{"compound": "PdS2", "space_group": "#194", "method": "MACE-MPA-0 (machine-learned potential)", "remark": "doubtful: it includes the strain energy of another functional's geometry", "formation enthalpy [eV/atom]": 0.00, "measured": "PdS2 (Pbca): formation enthalpy = -19.4 kcal/mol (298 K)"}
{"compound": "Al2LuScO6", "space_group": "#51", "method": "PBE", "formation enthalpy [eV/atom]": -3.25}
{"compound": "WNbCSi", "space_group": "#123", "method": "MS2", "remark": "doubtful: it includes the strain energy of another functional's geometry", "formation enthalpy [eV/atom]": 0.51}
{"compound": "Cs2SiCl3I3", "space_group": "R3m", "method": "PBE", "remark": "doubtful: it includes the strain energy of another functional's geometry", "formation enthalpy [eV/atom]": -1.24}
{"compound": "Mg4As2Se", "space_group": "#123", "method": "MACE-MPA-0 (machine-learned potential)", "formation enthalpy [eV/atom]": -0.55}
{"compound": "PbGe9", "space_group": "Imm2", "method": "MS2", "remark": "doubtful: it includes the strain energy of another functional's geometry", "formation enthalpy [eV/atom]": 0.08}
{"compound": "WTaSe4", "space_group": "#187", "method": "rev-vdW-DF2", "formation enthalpy [eV/atom]": -0.67}
{"compound": "HgMgSeTe", "space_group": "#25", "method": "PBEsol", "formation enthalpy [eV/atom]": -0.58}
{"compound": "TaTiCSi", "space_group": "#160", "method": "AM05", "remark": "doubtful: it includes the strain energy of another functional's geometry", "formation enthalpy [eV/atom]": -0.63}
{"compound": "RhCo", "space_group": "#187", "method": "PBE", "formation enthalpy [eV/atom]": 0.04}
{"compound": "GaIn2P2As", "space_group": "#156", "method": "WC", "formation enthalpy [eV/atom]": -0.22}
{"compound": "PbRuBa2O6", "space_group": "#123", "method": "SevenNet-l3i5 (machine-learned potential)", "formation enthalpy [eV/atom]": -1.67}
{"compound": "Cu5In3O4", "space_group": "#5", "method": "r2SCAN", "formation enthalpy [eV/atom]": -0.53}
{"compound": "Cu4LaLiGe4", "space_group": "#99", "method": "MACE-MPA-0 (machine-learned potential)", "formation enthalpy [eV/atom]": -0.28}
{"compound": "Cr2Br5", "space_group": "C2/c", "method": "LDA", "formation enthalpy [eV/atom]": -0.87}
{"compound": "FeCd2AgTe4", "space_group": "#8", "method": "PBE", "formation enthalpy [eV/atom]": -0.16}
{"compound": "InAlN2", "space_group": "P4/mmm", "method": "r2SCAN", "formation enthalpy [eV/atom]": -0.39}
{"compound": "NiCdAg3Se4", "space_group": "#215", "system": "FM state", "method": "PBEsol", "remark": "doubtful: it includes the strain energy of another functional's geometry", "formation enthalpy [eV/atom]": 0.00}
{"compound": "Nb4S3Se4Te", "space_group": "#156", "method": "PET-OMAD-S (machine-learned potential)", "remark": "doubtful: it includes the strain energy of another functional's geometry", "formation enthalpy [eV/atom]": -0.90}
{"compound": "NbTa", "space_group": "P4/mmm", "method": "TPSS", "formation enthalpy [eV/atom]": 0.17}
{"compound": "Al2YLaO6", "space_group": "#44", "method": "r2SCAN", "remark": "doubtful: it includes the strain energy of another functional's geometry", "formation enthalpy [eV/atom]": -3.66}
{"compound": "TiSn2Te6", "space_group": "P-3m1", "method": "MACE-MPA-0 (machine-learned potential)", "remark": "doubtful: it includes the strain energy of another functional's geometry", "formation enthalpy [eV/atom]": -0.27}
{"compound": "In4NPAs2", "space_group": "Pm", "method": "r2SCAN", "remark": "doubtful: it includes the strain energy of another functional's geometry", "formation enthalpy [eV/atom]": -0.20}
{"compound": "SnGeSi10", "space_group": "#8", "method": "SevenNet-0 (machine-learned potential)", "formation enthalpy [eV/atom]": 0.04}
{"compound": "Sn2CdCuO4", "space_group": "#38", "method": "MACE-MPA-0 (machine-learned potential)", "remark": "doubtful: it relaxed to a cell whose proportions differ from the given one's by over 8%", "formation enthalpy [eV/atom]": -1.00}
{"compound": "Zr3S4Se2", "space_group": "#164", "method": "r2SCAN", "remark": "doubtful: it includes the strain energy of another functional's geometry", "formation enthalpy [eV/atom]": -1.71}
{"compound": "GaIn2P3", "space_group": "#44", "method": "r2SCAN", "remark": "doubtful: it includes the strain energy of another functional's geometry", "formation enthalpy [eV/atom]": -0.40}
{"compound": "TiZrBa2O6", "space_group": "#38", "method": "SevenNet-l3i5+D3(BJ) (machine-learned potential)", "formation enthalpy [eV/atom]": -3.25}
{"compound": "Ag3NaS2", "space_group": "#227", "method": "PW91", "remark": "doubtful: it includes the strain energy of another functional's geometry", "formation enthalpy [eV/atom]": -0.32}
{"compound": "Pd7Pt7Li2", "space_group": "#5", "method": "PBEsol", "formation enthalpy [eV/atom]": -0.22}
{"compound": "RbCsH2", "space_group": "#166", "method": "LDA", "remark": "doubtful: it includes the strain energy of another functional's geometry", "formation enthalpy [eV/atom]": -0.29}
{"compound": "B4N3Sb", "space_group": "#38", "method": "rVV10", "formation enthalpy [eV/atom]": -0.05}